Calculated properties

crystal	space group	system	observed	method	result
Bi2O2Se	#139	-	Young's modulus 59.9 GPa	r²SCAN	shear modulus (Hill average) 26.67 GPa; Young's modulus (Hill average) 72.58 GPa; elastic constant C11 167.3 GPa; elastic constant C12 76.04 GPa; elastic constant C13 45.46 GPa; elastic constant C33 128.2 GPa
BaSrFe2S6	Fm-3m	-	-	PBEsol	lowest optical phonon at the zone centre (negative if imaginary) -96.18 cm⁻¹
SrMgPt2Ga4	#38	-	-	PET-OMat-S (machine-learned potential)	lowest optical phonon at the zone centre (negative if imaginary) 50.18 cm⁻¹
Sr2IrPtIn4	#38	-	-	r²SCAN	density 8.684 g/cm³; mean distance to the nearest neighbour 2.858 Å; lattice constant a 8.020 Å; lattice constant b 4.439 Å; lattice constant c 10.97 Å; mean distance from the Pt site to its 9 nearest neighbours 2.950 Å
MgLa2SnO6	#148	+2.4% uniaxial deformation along [0001]	-	PBEsol+D3(BJ)	theoretical smallest direct gap 4.329 eV
Nb2Ni	I4/mcm	-	-	PBEsol	lowest optical phonon at the zone centre (negative if imaginary) 93.21 cm⁻¹
NiAs2	#15	-	-	r²SCAN	energy of formation -0.20 eV per atom
HfSi	#63	-	-	r²SCAN	electron-phonon coupling constant λ 0.168; electrons' mean free path at 300 K 20.44 nm